Computed values

## Sc6O5 (C2/m), N substituting for O (site 3 of 3), 1 in 15
r2SCAN meta-GGA results
substitution energy: 1.5 eV

## Mg3MnN3 (magnesium manganese nitride) (Cmcm, no. 63), oxygen incorporated on the nitrogen sublattice (6-fold site), 1 in 12
r²SCAN+rVV10 results
net spin moment of the cell: 1 μB
largest spin moment on one atom: 2.521 μB

## KSrRhH6 (potassium strontium rhodium hydride) (F-43m, no. 216), (110) surface, 5.4 Å film
r2SCAN meta-GGA results
ionization potential: 5.0 eV

## In2MnZr2S6 (C2/m), (010) surface, 5.4 Å film
r2SCAN meta-GGA results
remark: not the ground state
surface energy: 1.1 J/m2

## B3N2As (P3m1, no. 156), neutral boron vacancy (site 3 of 6), 48-atom cell, from the pure elements
AM05 results
remark: doubtful: it includes the strain energy of another functional's geometry
formation energy: -3.0 eV

## Ca3N2 (P-3m1), (10-11) surface, 17.8 Å film
HSE06 hybrid DFT results
mean distance to the nearest neighbour: 2.381 Å
distance between the film's outermost nuclei: 16.97 Å
shortest distance between two atoms: 2.283 Å

## RbBeF3 (P212121), (001) surface, 18.8 Å film
HSE06 hybrid DFT results
theoretical smallest direct gap: 8.344 eV

## B5As3Sb2 (C2, no. 5)
vdW-DF2 results
theoretical widest gap near the Fermi level: 1.267 eV
theoretical gap between filled and empty levels: 1.267 eV

## intermetallic RuCu3Al6 (P3m1, no. 156), silicon incorporated on the aluminum sublattice (site 3 of 6), 1 in 24
GGA-PBEsol results
substitution energy: 0.1 eV

## Ba3NiO4 (barium nickel oxide) (R-3c, no. 167), potassium incorporated on the barium sublattice, 1 in 12
GGA-PBEsol results
net spin moment of the cell: 9 μB
largest spin moment on one atom: 1.356 μB

## Cd4HgSeTe4 (Cm), (010) surface, 6.8 Å film
r2SCAN meta-GGA results
surface energy: 0.3 J/m2

## Rb2MgCdF6 (rubidium magnesium cadmium fluoride) (Fm-3m, no. 225), (110) surface, 6.0 Å film
r2SCAN meta-GGA results
surface energy: 0.9 J/m2

## TiNb2Ge2 (titanium niobium germanide) (P4/mbm, no. 127), (100) surface, 10.1 Å film
r2SCAN meta-GGA results
mean distance to the nearest neighbour: 2.612 Å
distance between the film's outermost nuclei: 8.849 Å
shortest distance between two atoms: 2.573 Å

## intermetallic SrZnRhSn2 (P4/nmm, no. 129), (100) surface, 6.9 Å film
GGA-PBEsol results
remark: doubtful
density of states within about 0.2 eV of the Fermi level: 0.579 states/eV per atom

## Rb2Ag4S3 (rubidium silver sulfide) (C2/m, no. 12), arsenic incorporated on the sulfur sublattice (site 2 of 3), 1 in 12
MS0 results
remark: doubtful: it includes the strain energy of another functional's geometry
substitution energy: 1.4 eV

## ordered Hg0.2Zn0.8Te (R3m, no. 160)
Stillinger-Weber (force field) results
bulk modulus: 50 GPa

## intermetallic SrMg2Pt (R3m, no. 160)
r²SCAN+SOC results
remark: doubtful: it includes the strain energy of another functional's geometry
formation energy: -0.5 eV/atom

## Ga5AlN5As (P3m1, no. 156), zinc incorporated on the gallium sublattice (site 1 of 5), 1 in 20
r²SCAN+D3(BJ)-ATM results
remark: doubtful
substitution energy: 0.1 eV

## Ba2YAuO6 (barium yttrium gold oxide) (Fm-3m, no. 225), nitrogen incorporated on the oxygen sublattice, 1 in 24
HSE06 hybrid DFT results
remark: doubtful: the run may have ended in a false, metastable or unconverged electronic or spin state
theoretical widest gap near the Fermi level: 1.685 eV
theoretical gap between filled and empty levels: 0.000 eV

## SrP3 (strontium phosphide) (C2/m, no. 12), arsenic incorporated on the phosphorus sublattice (site 2 of 4), 1 in 24
r2SCAN meta-GGA results
lattice constant a: 11.56 Å
lattice constant b: 7.473 Å
lattice constant c: 8.616 Å
mean distance from the doped site to its 3 nearest neighbours: 2.332 Å
change in volume per atom: 0.616 %

## heazlewoodite-type nickel subselenide, (10-10) surface, 10.3 Å film
DFT-LDA results
remark: doubtful: it includes the strain energy of another functional's geometry
surface energy: 1.2 J/m2

## intermetallic Fe13Ga9 (C2/m, no. 12), neutral iron vacancy (site 5 of 6), 44-atom cell
GGA-PBEsol results
density of states within about 0.4 eV of the Fermi level: 0.779 states/eV per atom
spin polarisation near the Fermi level: -42.10 %
net spin moment of the cell: 49.78 μB
largest spin moment on one atom: 2.276 μB

## Ru3PtGeSi3, (110)-cut slab, about 11 Å thick
HSE06 hybrid DFT results
density of states within about 0.2 eV of the Fermi level: 0.221 states/eV per atom

## Hf3Se2Te4 (P3m1, no. 156), neutral selenium vacancy (site 1 of 2), 36-atom cell, from the pure elements
rev-vdW-DF2 results
formation energy: 4.1 eV